Calculated properties

When an O atom (bonded to 4 In; 3.22 Å from the defect) at an O vacancy holding one H (charge -1; as H on metal; the missing O was bonded to 2 In, 1 Ga and 1 Zn; nearest metals Ga at 2.1 Å, In at 2.1 Å, Zn at 2.5 Å, In at 2.5 Å and In at 3.6 Å) in amorphous phase of In-Ga-Zn-O with 3:2:1 cation stoichiometry is calculated with r2SCAN (remark: not checked against measurements; a learned potential made the glass; metals trap two of the electrons, and in HSE06 such forms are almost never as stable as charge +1; includes a lasting rearrangement of the glass; without the cell's charged background, about 0.2 eV higher per unit of positive charge; with the core hole its sign may differ), the initial-state O 1s binding-energy shift (relative to its element's mean in the defect-free film) is -0.59 eV and the initial-state O 1s binding-energy shift (relative to the same atom without the defect) is -0.13 eV.